bare Si(100) p(2×2) surface with tilted dimers, Si atom (bonded to H and 3 C) of intact adsorbed SiHMe3, coverage 0.85 per nm²
functional: HSE06 ΔSCF on r²SCAN+rVV10 geometries
remark: its lab check passed, but had no case like this; less sure, as electrons probably drifted into a level that the hole pulls down
silicon 2p3/2 ionisation energy referred to the adsorbate-free surface's vacuum level after calibration against a single measured line: 106.07 eV
Si 2p3/2 binding energy shift relative to the substrate peak: 1.78 eV

zinc-blende gallium arsenide, gallium vacancies, charge -3, no free-carrier scattering, 1e20 defects/cm³
functional: HSE06 (partly with r²SCAN force constants) + T-matrix and Boltzmann transport
remark: the same calculation in r2SCAN missed its lab check on dopants that give free carriers; the defect's scattering is probably a little low; the change in the bonds probably reaches beyond the atoms calculated; from a small supercell, whose images affect the defect strongly; a lower structure may have been missed; this charge state may not be the stable one
reduction in lattice thermal conductivity at 300 K: 58 %
extra thermal resistivity at T = 300 K: 30 m K/kW

monoclinic (P21/c) HfO2 with Yb on 12.5% of the cation sites and compensating vacancies on 3.12% of the O sites, stress-free, one quasi-random Hf28Yb4O62 cell
functional: r²SCAN+rVV10
monoclinic angle β: 99.3 degrees
volume per cation site: 34.92 Å³

a-SiOCN containing 11 at.% H (Si40O40N18C10H14 cell), reaction Si-O + H2 → Si-H + H-O of one molecule with one Si-O bond, at one 1.63 Å bond picked as typical, with the attacked Si bonded to 3 O and 1 C, and the leaving O to 2 Si at an angle of 160° to the bond
functional: transition-state theory on r²SCAN+rVV10
remark: not checked against measurements; the glass is a bond-switching model; may be several orders of magnitude too high; no tunnelling or back reaction
log10 of the first-order rate constant in s⁻¹ at 25 °C for a molecule adjacent to the bond: -33.9
common logarithm of the rate per bond in s⁻¹ at sorption equilibrium with 1 bar of gas at 25 °C: -44.1

Ge(100)(2×1) with two Cl atoms per dimer (one on each Ge), etch step (*Ge)2(*GeCl)GeCl + HF(g) → (*Ge)2GeClF + *GeHCl (HF breaking the Ge-Ge dimer bond), 1.28 nm² cell
functional: HSE06-D3(BJ)//r²SCAN+rVV10
remark: r2SCAN+rVV10 missed its lab check on barriers
energy barrier from the adsorbed reactants to the transition state: 1.56 eV
TS energy relative to isolated reactants: 1.40 eV
backward barrier: 0.89 eV
effective activation energy Ea,eff (greatest rise from any state to any later state): 1.56 eV

unmodified WO3(001) in the monoclinic phase, ordered monolayer of the thiol C11H22S (R-SH → RS* + H*, R = undec-10-enyl, H* on a surface anion), 1.84 molecules per nm², 1 per cell
functional: rev-vdW-DF2
remark: not checked against measurements; protons moved, so the layer isn't quite the equation's product
monolayer formation energy per molecule from the uncoated substrate and the vapor (negative values favorable): -1.67 eV
SAM formation energy per area vs the unfunctionalized surface and gas-phase precursor (favorable when negative): -3.1 eV/nm²

(111) superlattice composed of the perovskites SrTiO3 and LaScO3, 3 and 1 cation planes in turn, stress-free, space group P1, pseudocubic axes a ≤ b ≤ c
functional: PBEsol on r²SCAN+rVV10 geometries
remark: not checked against measurements; its symmetry isn't settled
avg. O Born effective charge (BEC, aa component): -2.99 e
mean Born effective charge Z*bb of O: -3.03 e
average Born effective charge of O along the c axis: -3.01 e

NH3 on the bare (101) surface of anatase TiO2, coverage 0.86 per nm², intact
functional: r²SCAN+rVV10
shortest adsorbate–surface N–Ti distance: 2.27 Å
maximum change in N–H bond length upon adsorption: 0.006 Å